compound  functional  remark  result
BeO(10-10) grown on monoclinic BiVO4(11-1)  r2SCAN+rVV10 with HSE06 band edges  -  valence band offset ΔEv (positive if lower in BiVO4) -0.952 eV; conduction band offset ΔEc (positive if lower in BiVO4) 5.50 eV
Cs2O(0001)/Te(10-10) stack  r2SCAN+rVV10  -  work of separation W_sep 0.360 J/m2; minimum interfacial distance 3.70 Å; interfacial dipole energy -2.42 eV
Sr3V2O8(0001) grown on trigonal SiO2(10-10)  r2SCAN+rVV10 with HSE06 band edges  -  valence band offset ΔEv (positive if lower in SiO2) 0.483 eV; conduction band offset ΔEc (positive if lower in SiO2) -2.15 eV
Fm-3m SrTe(100) on P21/c HfO2(11-1)  r2SCAN+rVV10 with HSE06 band edges  -  valence band offset ΔEv (positive if lower in HfO2) 2.98 eV; conduction band offset ΔEc (positive if lower in HfO2) -0.489 eV
Ca5Si3/Si(111) interface  r2SCAN meta-GGA  -  areal energy density of the interface 0.456 J/m2
CoSi2(111)/tetragonal MoO2(101) stack  r2SCAN+rVV10  -  work of separation W_sep 1.97 J/m2; minimum interfacial distance 1.68 Å
BeO(11-20)/Cs2O(0001) stack  r2SCAN+rVV10  -  work of separation W_sep 0.230 J/m2; minimum interfacial distance 3.33 Å; interfacial dipole energy 0.288 eV
Nb(111)/SrF2(110) stack, coincidence cell 4  r2SCAN+rVV10  this method failed a lab check: work of separation  work of separation W_sep 0.962 J/m2